PBE+D3(BJ) predicts that a sheet of SbGaSe2Te (C2/m) (2 layers) has a mean distance to the nearest neighbour of 2.596 Å, a height between the outermost atoms of 18.22 Å and a mean spacing of the layers of 10.54 Å.

DFT (PBEsol) gives the (10-10) surface of Mg2Cu3Si (P63/mmc) (12.9 Å film) a surface energy of 1.39 J/m².

r2SCAN meta-GGA predicts that CsGa<sub>4</sub>Rb<sub>3</sub>S<sub>8</sub> (C2) has a density of 3.246 g/cm³, a mean distance to the nearest neighbour of 2.601 Å, a lattice constant a of 11.07 Å, a lattice constant b of 11.77 Å, a lattice constant c of 7.480 Å and a β of the conventional cell of 103.9 °.

PET-OMat-S (machine-learned potential) gives AlB<sub>2</sub>Ga<sub>2</sub>P<sub>5</sub> (R3m) a volume of 17.0 Å³ per atom.